Simulation summary

Cs₂LiLaAs₂ (Ibam) was studied in DFT-HSE06, where its theoretical E_gap equals 1.74 eV. Bi₅Mn₃Fe₃O₁₈ (P1) was studied in r²SCAN+U, where its volume per atom equals 12.0 Å³ per atom. Within DFT-r2SCAN, YAgPb (P-62m) is found to have an E_f of -0.50 eV atom⁻¹. Within r²SCAN linear response, La₂FeAlO₆ (P2₁/c) (transition: Néel) is found to have a linear-response Curie–Weiss temperature ΘCW of -649 K, an energy width of the spin-wave dispersion from a linear-response (LR) calculation of 79 meV and a linear-response magnon speed of 33.2 km/s. InSiSe₃ (R-3) (orbitals: In Se Si) was studied in r²SCAN+rVV10, where its exfoliation energy equals 16.5 meV/Å², its proportion of indium s states at the top of the valence band of a free-standing single layer equals 0.0 %, its proportion of indium p states at the top of the valence band of a free-standing single layer equals 0.0 %, its proportion of selenium s states at the top of the valence band of a free-standing single layer equals 0.0 %, its proportion of selenium p states at the top of the valence band of a free-standing single layer equals 99 % and its proportion of silicon s states at the top of the valence band of a free-standing single layer equals 0.0 %. Mn₄RuPd₃ (I4/mmm) was studied in DFT-r2SCAN, where its net magnetization equals 0.00 μ_B/atom. Within DFT-r2SCAN, Li₂TiCl₅ (P2/m) is found to have a volume per atom of 20.9 Å³ per atom. Within DFT-r2SCAN, LaNiIr₄ (P-6m2) is found to have a shear modulus of 92 GPa and an elastic modulus (E) of 244 GPa. U₃Au₄Ga₄ (C2/m) was studied in DFT-r2SCAN, where its net magnetization equals 0.00 μ_B/atom. Within r²SCAN+rVV10, K2BiBr6 (P21/c) is found to have a density of 4.23 g cm⁻³, a decomposition energy ΔEd (compound minus competing phases) of 64 meV/atom and an E_coh of 2.70 eV atom⁻¹. Within r²SCAN linear response, mean field, MnCoSi (P4/nmm) (transition: Néel) is found to have a T_N^MFA (linear response) of 1020 K. Within r²SCAN+rVV10, BeP₂O₅F₂ (Pbcm) is found to have an E_f of -2.58 eV atom⁻¹. Within DFT-PBE, PbThCl₆ (F222) is found to have a volume per atom of 57.8 Å³ per atom. Within optB86b-vdW, Ga₂SnCl₈ (C2/m) is found to have a density of 2.87 g cm⁻³ and a decomposition energy ΔEd (compound minus competing phases) of 20 meV/atom. Ti₂NiP₂ (Pmc2₁) was studied in DFT-PBEsol, where its E_f equals -1.14 eV atom⁻¹. molybdenum(III) chloride (Pmmn) was studied in DFT-PBE, where its net magnetization equals 0.00 μ_B/atom. Within DFT-r2SCAN, AmIn (P4/mmm) is found to have a volume per atom of 29.3 Å³ per atom. Within r²SCAN+rVV10, BaRu₂Sb₂ (I4/mmm) is found to have an E_f of -0.52 eV atom⁻¹. Within DFT-r2SCAN, HfTaFe₄ (P6₃mc) is found to have a density of 11.52 g cm⁻³, a decomposition energy ΔEd (compound minus competing phases) of 19 meV/atom, an E_coh of 5.65 eV atom⁻¹ and a density of states at the Fermi level of 0.52 per eV per atom. K2V2O5 (Fdd2) was studied in the learned potential PET-OMATPES, at its own relaxed structure and not DFT's, where its average atomic volume at the MLIP-relaxed geometry equals 16.31 Å³ per atom, its E_form (relaxed and evaluated with an ML potential) equals -2.387 eV atom⁻¹ and its energy above the convex hull after relaxation with a machine-learned potential alone equals 108 meV/atom. La2ZnTiO6 (R-3) was studied in DFT-r2SCAN, where its E_f equals -3.27 eV atom⁻¹. Within DFT-HSE06, LiAlTiO4 (Imma) is found to have a theoretical E_gap of 4.34 eV. LaNiSn (P213) was studied in DFT-r2SCAN, where its volume per atom equals 24.4 Å³ per atom. Within DFT-r2SCAN, SrPtGe (Pnma) is found to have a volume per atom of 21.6 Å³ per atom.